First-principles data

DFT (r2SCAN) run on amorphous InGaZnO4 quenched at 270 K/ps, O atom (bonded to 1 In and 3 Zn; 3.84 Å from the defect) at interstitial H (charge +1; as a hydroxyl; nearest metals Zn at 2.2 Å, Ga at 2.4 Å, Zn at 2.6 Å, Zn at 2.7 Å and In at 2.7 Å) (remark: such values missed their lab check; a learned potential made the glass) finished: quadrupole coupling C_Q of ¹⁷O = 1.64 MHz, field-gradient asymmetry η = 0.24